## 4H-silicon carbide, Ru(Si) center, 4H host, h site of the Si sublattice, -1 charge state, spin-1/2, near-Cs symmetry
r2SCAN on HSE06 geometries results
spin population summed over all C atoms: 0.32 electrons
spin population summed over all Ru atoms: 0.42 electrons
spin population summed over all Si atoms: 0.26 electrons